Computed values

At the GGA-PBEsol level, Ba2TiSnO6 in Fm-3m (remark: doubtful: the cell and its end members may not have kept one structure) shows a ΔH_mix relative to BaSnO3 (Pm-3m) and BaTiO3 (Pm-3m) of -8.418 meV/atom.